Computed values

tin dioxide (#62), (001) face, 16.9 Å film; DFT-PBEsol; surface energy 0.77 J m⁻²
ilmenite-type calcium stannate, (101̄1) face, 13.6 Å film; DFT-HSE06; surface energy 1.36 J m⁻²
NiCu₂Zn₃ (#164), (101̄0) face, 3.5 Å film; r²SCAN+rVV10; surface energy 1.78 J m⁻²
Sr₂ZnAl₃ (#8), (010) face, 4.7 Å film; DFT-r2SCAN; surface energy 0.87 J m⁻²
Ru₆Pt (#12), (100) face, 8.8 Å film; vdW-DF (remark: doubtful: it includes the strain energy of another functional's geometry); surface energy 2.47 J m⁻²
Mn₂Pt₆Ni (#69), (001) face, 5.8 Å film; DFT (LDA) (remark: not the ground state; doubtful: it includes the strain energy of another functional's geometry); surface energy 2.60 J m⁻²
SrCaMgAsSb (#36), (100) face, 6.7 Å film; DFT-r2SCAN; surface energy 0.90 J m⁻²
α-cristobalite germania, (001) face, 5.4 Å film; DFT-r2SCAN; surface energy 1.71 J m⁻²
MgHg₂Zn₂Te₅ (#160), (112̄0) face, 6.7 Å film; DFT-PBEsol; surface energy 0.27 J m⁻²
Ni2AuCu8 (C2/m), (001) surface, 5.5 Å film; DFT-HSE06 (remark: doubtful: it includes the strain energy of another functional's geometry); surface energy 1.89 J m⁻²
Mn₂Te₃ (#193), (101̄1) face, 6.1 Å film; MACE-MPA-0 (machine-learned potential); surface energy 0.32 J m⁻²
PtCu6 (R-3m), (10-11) surface, 10.4 Å film; optB88-vdW (remark: doubtful: it includes the strain energy of another functional's geometry); surface energy 1.67 J m⁻²
MgHg₂SSe₂ (#36), (110) face, 12.6 Å film; DFT-PBEsol; surface energy 0.33 J m⁻²
CrWN2 (R3m), (11-20) surface, 4.3 Å film; DFT-PBEsol (remark: not the ground state); surface energy 2.27 J m⁻²
rhombohedral dysprosium oxyfluoride, (0001) face, 6.3 Å film; DFT-r2SCAN; surface energy 1.09 J m⁻²
InAl₃BAs₅ (#160), (112̄0) face, 7.9 Å film; DFT-r2SCAN; surface energy 0.56 J m⁻²
NbPd7 (I4/mmm), (100) surface, 5.9 Å film; vdW-DF3-opt1 (remark: doubtful: it includes the strain energy of another functional's geometry); surface energy 2.19 J m⁻²
Mg₂NiO₃ (#164), (112̄0) face, 6.0 Å film; DFT-r2SCAN; surface energy 2.32 J m⁻²
Cr₅Fe₃ (#65), (010) face, 5.9 Å film; MEAM (force field); surface energy 2.29 J m⁻²
BaMgBiH (#156), (112̄0) face, 7.2 Å film; PET-OMAD-S (machine-learned potential); surface energy 0.59 J m⁻²
EuHg₃ (#194), (0001) face, 5.0 Å film; DFT-r2SCAN (remark: not the ground state); surface energy 0.55 J m⁻²
CaTcF6 (Fm-3m), (110) surface, 8.8 Å film; DFT-r2SCAN; surface energy 0.48 J m⁻²
TaNi4Ga (C2/m), (010) surface, 15.5 Å film; DFT-r2SCAN; surface energy 2.57 J m⁻²
Fe₅Co₆Al (#71), (001) face, 17.9 Å film; DFT-HSE06 (remark: doubtful: it includes the strain energy of another functional's geometry); surface energy 2.81 J m⁻²